r2SCAN predicts that the (100) surface of Y2Sc2AlN5 [C2/m] (14.1 Å film) has an ionisation energy of 2.77 eV.

r2SCAN gives a cubic CuZnBi(110) slab [F-43m, No. 216] (slab thickness = 4.4 Å) (remark: doubtful) a DOS near E_F (about ±0.2 eV) of 0.224 states/eV per atom.

HSE06 predicts that a Cd_In center in tetragonal Mg5PdIn [P4/mmm, No. 123] (1/4 substitution) has a DOS near E_F (about ±0.4 eV) of 0.321 states/eV per atom.

r²SCAN+D3(BJ) predicts that a two-dimensional (2D) nanosheet of monoclinic Ga4SeS3 [C2/m, No. 12] (thickness of 2 layers) has a conduction band minimum below the vacuum level of 3.61 eV.

PBEsol predicts that V substituting for Si in SiGeO4 [Cmmm] (1 in 4) has an a-axis lattice constant of 6.153 Å, a lattice parameter b of 6.161 Å, a unit-cell parameter c of 2.831 Å, an avg. dopant–NN distance (6 neighbors) of 1.907 Å and an atomic volume change ΔΩ/Ω_0 of 2.776 %.

r2SCAN gives an orthorhombic La2RhPdGe4(110) slab [Amm2, No. 38] (slab thickness = 4.6 Å) a DOS near E_F (about ±0.2 eV) of 0.634 states/eV per atom.

PBEsol predicts that rhombohedral Ca2Mg4Zn [R-3m, No. 166] has an enthalpy of formation of -0.06 eV/atom.

BEEF-vdW predicts that P substituting for N (4-fold site) in Hf4N5 [I4/m] (1 in 20) (remark: doubtful: it includes the strain energy of another functional's geometry) has a ΔE_sub of 2.25 eV.